Calculated properties

We ran r2SCAN meta-GGA on a neutral vacancy on the Cu sublattice in Cr-Pt-Cu compound CrPt6Cu (space group Fm-3m, cubic) (32 atoms/cell) (remark: doubtful) and found that its net spin magnetic moment per cell is 13.14 μ_B.

We ran DFT-LDA on substitutional As on the Se site (site 2 of 4) in Mo2CrS2Se4 (space group P3m1, trigonal) (1 in every 16 substituted) (remark: doubtful) and found that its net spin magnetic moment per cell is 0.000 μ_B and its largest local magnetic moment (spin contribution) is 0.000 μ_B.

We ran WC on a neutral vacancy on the H sublattice (site 2 of 3) in RbKMg2H6 (rubidium potassium magnesium hydride) (space group P4/mmm, tetragonal) (40 atoms/cell) (remark: doubtful: a missing or small moment may come from starting with too little spin, or none) and found that its net spin magnetic moment per cell is 0.000 μ_B and its largest local magnetic moment (spin contribution) is 0.000 μ_B.

We ran r2SCAN+D4 on substitutional P on the O site in Ba2SrSeO6 (space group Fm-3m, cubic) (1 in every 24 substituted) and found that its net spin magnetic moment per cell is 1 μ_B and its largest local magnetic moment (spin contribution) is 0.348 μ_B.

We ran AM05 on Sb substituting for V in Y2VO5 (space group C2/c) (1 in 4) and found that its net spin magnetic moment per cell is 2 μ_B and its largest local magnetic moment (spin contribution) is 0.858 μ_B.

When neutral Zn on the Se site (next to 1 Cd and 3 Mg) in Mg2CdZn2Se5 (magnesium cadmium zinc selenide) (space group P1, triclinic) (30 atoms/cell) is calculated with HSE06 hybrid DFT (remark: doubtful), the net spin magnetic moment per cell is 2 μ_B.

We ran DFT (PBEsol) on substitutional Hg on the Al site (site 2 of 4) in kyanite (Al2SiO5) (1 in every 8 substituted) and found that its net spin magnetic moment per cell is 1 μ_B and its largest local magnetic moment (spin contribution) is 0.248 μ_B.

When substitutional As on the O site (site 1 of 5) in Ba2TiSnO6 (barium titanium tin oxide) (space group Pmm2, orthorhombic) (1 in every 24 substituted) is calculated with optB86b-vdW+U, the net spin magnetic moment per cell is 1 μ_B and the largest local magnetic moment (spin contribution) is 0.350 μ_B.

We ran r2SCAN+D3(BJ)-ATM on substitutional Bi on the Te site in chalcopyrite silver aluminum telluride (1 in every 16 substituted) and found that its net spin magnetic moment per cell is 1 μ_B and its largest local magnetic moment (spin contribution) is 0.257 μ_B.

When a neutral Hg vacancy in Sr2HgO2Br2 (space group C2/m) (28-atom cell) is calculated with MS-PBEl, the net spin magnetic moment per cell is 2.001 μ_B and the largest local magnetic moment (spin contribution) is 0.709 μ_B.

We ran SOGGA11 on Si substituting for V in Cu3V2O8 (space group P21/c) (1 in 4) (remark: not the ground state; doubtful: the moment doesn't fit the electron count, so bands are partly filled on this k-mesh) and found that its net spin magnetic moment per cell is 3.832 μ_B and its largest local magnetic moment (spin contribution) is 0.556 μ_B.

When Co substituting for Cu in Cu2GeTe3 (space group Cm) (1 in 10) is calculated with HSE06 hybrid DFT, the net spin magnetic moment per cell is 1.999 μ_B and the largest local magnetic moment (spin contribution) is 2.006 μ_B.

We ran r2SCAN+D3(BJ) on a neutral vacancy on the O sublattice (site 4 of 8) in lithium triniobate (space group P1, triclinic) (36 atoms/cell) and found that its net spin magnetic moment per cell is 2 μ_B and its largest local magnetic moment (spin contribution) is 0.338 μ_B.

We ran optB88-vdW on a neutral vacancy on the Bi sublattice in LaBiO3 (lanthanum bismuth oxide) (space group R-3, rhombohedral) (30 atoms/cell) and found that its net spin magnetic moment per cell is 1 μ_B and its largest local magnetic moment (spin contribution) is 0.178 μ_B.

We ran DFT-LDA on substitutional Ga on the Cd site (site 3 of 3) in Cd3Zn2S3Te2 (space group Cm, monoclinic) (1 in every 9 substituted) (remark: doubtful: the moment doesn't fit the electron count, so bands are partly filled on this k-mesh) and found that its net spin magnetic moment per cell is 0.680 μ_B and its largest local magnetic moment (spin contribution) is 0.114 μ_B.

When neutral Li on the La site in double perovskite LiLa2ReO6 (40 atoms/cell) is calculated with r2SCAN+D3(BJ), the net spin magnetic moment per cell is 6 μ_B and the largest local magnetic moment (spin contribution) is 1.000 μ_B.

We ran rVV10 on a neutral vacancy on the Sr sublattice in SrPb2O2Cl2 (space group C2/m, monoclinic) (28 atoms/cell) and found that its net spin magnetic moment per cell is 2 μ_B and its largest local magnetic moment (spin contribution) is 0.258 μ_B.

We ran DFT (PBEsol) on Ag substituting for Bi in Ba2BiTaO6 (space group R-3) (1 in 4) (remark: doubtful: the moment doesn't fit the electron count, so bands are partly filled on this k-mesh) and found that its net spin magnetic moment per cell is 0.829 μ_B and its largest local magnetic moment (spin contribution) is 0.433 μ_B.

When a neutral vacancy on the Cs sublattice in Cs2LiTlCl6 (cesium lithium thallium chloride) (space group Fm-3m, cubic) (30 atoms/cell) is calculated with DFT-LDA (remark: doubtful), the net spin magnetic moment per cell is 0.320 μ_B and the largest local magnetic moment (spin contribution) is 0.054 μ_B.

When substitutional F on the O site (2-fold site) in lithium niobate (space group Pm, monoclinic) (1 in every 18 substituted) is calculated with DFT-LDA (remark: doubtful), the net spin magnetic moment per cell is 0.001 μ_B and the largest local magnetic moment (spin contribution) is 0.000 μ_B.

When substitutional Sr on the La site (site 1 of 2) in bixbyite lanthanum oxide (1 in every 16 substituted) is calculated with r2SCAN meta-GGA (remark: doubtful), the net spin magnetic moment per cell is 0.542 μ_B and the largest local magnetic moment (spin contribution) is 0.048 μ_B.

We ran DFT (PBEsol) on substitutional Ba on the Rb site in RbKC2 (rubidium potassium carbide) (space group Pnma, orthorhombic) (1 in every 8 substituted) and found that its net spin magnetic moment per cell is 1 μ_B and its largest local magnetic moment (spin contribution) is 0.114 μ_B.

When a neutral Cu interstitial in K4HClBr2 (space group P2/m) (32-atom cell) is calculated with r2SCAN meta-GGA, the net spin magnetic moment per cell is 1 μ_B and the largest local magnetic moment (spin contribution) is 0.099 μ_B.

When the neutral Cl self-interstitial in KLiMnCl6 (potassium lithium manganese chloride) (space group P312, trigonal) (27 atoms/cell) is calculated with PBEsol+U, the net spin magnetic moment per cell is 10 μ_B and the largest local magnetic moment (spin contribution) is 3.757 μ_B.